Simulation summary

1. monoclinic HfO2 (space group P21/c), W on Hf's site, charge 0, spin 1, about C1 symmetry, nucleus: W with 7 O at 2.02 to 2.19 Å, part of the defect and with the most spin: HSE06 (remark: transition-metal guests' couplings missed their lab check; the orbital term is left out, and may be large; the isotropic part lacks core polarization; in a test radical the isotropic part was over 25% off the all-electron value) b(¹⁸³W) (hyperfine tensor with A∥ = a + 2b) 9.77 MHz
2. GaInO4Zn (space group P2/m), defect pair of the indium vacancy and a tungsten substitutional on indium, Ga and Zn ordered in rows, charge +1, spin 1/2, on the In site with 6 O at a mean 2.19 Å and the In site with 6 O at a mean 2.19 Å, about C1 symmetry, nucleus: W with 6 O at 1.80 to 2.17 Å, part of the defect, 5.23 Å from the atom with the most spin: r2SCAN on HSE06 geometries (remark: transition-metal guests' couplings missed their lab check; the isotropic part lacks core polarization; in a test radical the isotropic part was over 25% off the all-electron value) b(¹⁸³W) (hyperfine tensor with A∥ = a + 2b) 0.02 MHz